At the r2SCAN meta-GGA level, Ba5In5O12 (P-1) shows a G of 41.0 GPa, a modulus of elasticity of 108 GPa, a negative ratio of transverse to axial strain of 0.32, a ρ of 6.45 g/cm^3, a bulk modulus of 98.1 GPa and an elastic anisotropy index Aᵁ of 0.36.
At the r2SCAN meta-GGA level, Ti3Fe2Ga (P4/mmm) shows a R(450 nm) of 50 %, a R(550 nm) of 52 %, a R(633 nm) of 55 % and a R(650 nm) of 55 %.